Calculated properties

1. amorphous Si28B24N54C8H10 cell representing SiBCN with 8 at.% H, reaction B-C + H2 → B-H + H-C of one molecule with one B-C bond, for cleavage of one typical 1.57 Å bond between the attacked B center with 2 N and 1 C ligands and a leaving C shared by 2 B and 2 Si at 108, 113 and 114 degrees to that bond: rev-vdW-DF2 on r²SCAN+rVV10 geometries (remark: the same calculation in r2SCAN+rVV10 missed its lab check on reaction energies; the glass is a bond-switching model; this glass's gap and easiest reactions may be those of defects) energy of reaction from the separated gas molecule and glass, negative when energetically favored 0.24 eV
2. RhH(PF3)4(a) → RhH(PF3)3(a) + PF3(a) on phosphorus-precovered rhodium (111) at 5.1 P nm⁻², cell cross-section 1.57 nm^2: optB88-vdW//rev-vdW-DF2 (remark: this method puts whole depositions too far uphill; the surface itself rearranges) reaction energy at infinite separation of the adsorbed species -1.51 eV
3. HI* + * → H* + I* on Al/Sc-terminated Al3Sc(111), with * a surface site: optB88-vdW//rev-vdW-DF2 (remark: not checked against measurements) reaction energy at infinite separation of the adsorbed species -1.85 eV
4. clean TiN(100), reaction [CH3O]* + Ru(dmbd)(CO)3 → [CH3O]Ru(dmbd)(CO)2* + CO (Ru(dmbd)(CO)3 = tricarbonyl(2,3-dimethylbutadiene)ruthenium) at a full inhibitor layer of trimethoxy(propyl)silane (bound by Si(nPr)(OMe)3 → SiC5H13O2* + CH3O*; 1.7 per nm²), less one molecule per cell,, simulation cell cross-section 1.78 nm²: optB88-vdW//r²SCAN+rVV10 (remark: not checked against measurements; a spectator ligand has slipped on or left its metal; its electronic state is in doubt) reaction energy including product desorption, relative to the separated reactants 0.88 eV
5. a-HfSiO4, reaction Hf-O + NH3 → Hf-NH2 + H-O of one molecule with one Hf-O bond, single representative site, r(Hf–O) = 2.11 Å, 6 O on the attacked Hf, 1 Si + 2 Hf on the leaving O, angles to the bond 92°/135°: PBE0-D3(BJ) on r²SCAN+rVV10 geometries (remark: the same calculation in r2SCAN+rVV10 missed its lab check on reaction energies; a learned potential made the glass; other bonds change too; the search is unsure in glasses with a metal; the attacked bond doesn't fully break) energy of reaction from the separated gas molecule and glass, negative when energetically favored 1.37 eV
6. β-Si3N4(0001) terminated with 6.0 NH2 and 6.0 NH groups per nm², reaction N-H* + N-HfCl3* → (N)2HfCl2* + HCl (later ligand exchange; following N-H* + HfCl4 → N-HfCl3* + HCl; the grafted Hf is bonded to one N and three NH2 of the surface), periodic surface cell, 1.50 nm²: ωB97M-V//r²SCAN+rVV10 (remark: not checked against measurements) overall reaction energy, products separated 1.56 eV, ΔE_rxn (adsorbed products, before desorption) 1.19 eV, product desorption energy 0.37 eV
7. Cu (111), bare, reaction [C2H5O]* + HfCl4 → Cl* + [C2H5O]HfCl3 at a full inhibitor layer of ethanol (bound by EtOH → C2H5O* + ½ H2; 4.7 per nm²), simulation cell cross-section 1.48 nm²: rev-vdW-DF2//r²SCAN+rVV10 (remark: not checked against measurements) final-state energy with products adsorbed, relative to reactants at infinite separation -1.55 eV, reaction energy including product desorption, relative to the separated reactants -0.94 eV
8. bare W(110), reaction EtSH → SEt* + H* (by S-H scission; EtSH = ethanethiol), 1.13 nm² cell: r²SCAN+rVV10 (remark: not checked against measurements) final-state energy with products adsorbed, relative to reactants at infinite separation -3.74 eV
9. MoI2* + H* -> MoI* + HI* step on the Si-terminated tetragonal MoSi2(112) slab: rev-vdW-DF2 (remark: this method puts whole depositions too far uphill) reaction energy at infinite separation of the adsorbed species 1.93 eV
10. CH2CO* fragmentation step giving CH2* + CO* on an Ru(10-11) slab: RPBE//rev-vdW-DF2 (remark: not checked against measurements) reaction energy at infinite separation of the adsorbed species -0.65 eV
11. amorphous SiO2 with 4.1 OH per nm², reaction O-H* + MoO2Cl2 → O-MoO2Cl* + HCl at a full inhibitor layer of 1,3-diisopropylimidazol-2-ylidene (bound by IiPr + H* → C9H17N2*; 0.7 per nm²), 1.45 nm² cell: rev-vdW-DF2//r²SCAN+rVV10 (remark: not checked against measurements; one patch of a glass that a learned potential made; the slab has a lower form) reaction energy including product desorption, relative to the separated reactants -0.66 eV
12. the reaction N2H4* + F* → NH2NH* + HF* on Mo(110) precovered with 10.7 F per nm², 1.12 nm² cell: r²SCAN+rVV10//rev-vdW-DF2 (remark: not checked against measurements; the layer rearranges into a higher form than its reference, and a lower one may exist; an adsorbed state may be short-lived; the layer has a lower arrangement that the search missed) reaction energy at infinite separation of the adsorbed species 0.42 eV